With PBEsol, we obtain for KLi$_2$F$_3$ (I4/mmm) (on the lattice of RbLi2F3) a static dielectric constant of 12.